{"compound": "Sr3NiSi2O8", "space_group": "C2/c, monoclinic", "method": "PBE+U", "largest atomic spin magnetic moment [μ_B]": 1.820}
{"compound": "KBiHf2O6", "space_group": "P4/mmm", "method": "GGA-PBE", "density [g/cm3]": 8.207, "avg. NN distance rNN [angstrom]": 2.229, "lattice parameter a [angstrom]": 4.138, "cell parameter along the c axis [angstrom]": 8.284, "⟨dNN⟩ (Bi site, 12-fold coordination) [angstrom]": 2.812}
{"compound": "zinc-blende copper(I) chloride", "system": "sphalerite-type input structure", "method": "RPBE", "polycrystalline shear wave velocity [km s⁻¹]": 1.663, "Debye temperature derived from elastic moduli [K]": 201.0, "measured": "transverse speed of sound 1.456 km/s (zincblende, Hill average from single-crystal stiffnesses, ultrasonic pulse), Debye temperature 240 K (sphalerite, 300 K)"}
{"compound": "Hf2Ti3SiCN3", "space_group": "Imm2", "system": "at 6 GPa", "method": "GGA-PBE", "electronic DOS in a window of about ±0.2 eV centered on the Fermi energy [states/eV per atom]": 0.403}